Simulation summary

At the PBEsol level, tetragonal ZrW2MoN2 [P4mm] shows an average volume per atom of 12.7 Å^3/atom.
At the rVV10 level, the point defect Bi_{Se} (next to 2 Ti and 1 Zr) in monoclinic ordered Zr0.5Ti0.5Se2 [P2/m] (1/16 substitution) shows an average DOS within approximately ±0.4 eV of the Fermi level of 0.433 states/eV per atom.
At the r²SCAN level, the (11-20) face of trigonal CoNiCu2 [P3m1] (6.2-Å-thick slab) shows an electron work function of 4.42 eV.
According to r²SCAN+SOC, the (100) surface of Ta4W [I4/m] (10.9 Å film) has an average DOS within approximately ±0.2 eV of the Fermi level of 0.992 states/eV per atom.